DFT results

Calculations on Sn₄S₅O [Cm] with rev-vdW-DF2 (remark: doubtful: it includes the strain energy of another functional's geometry) yield a formation energy referenced to the C2/m phases of Sn₂O₃ and Sn₂S₃ of 43.04 meV/atom.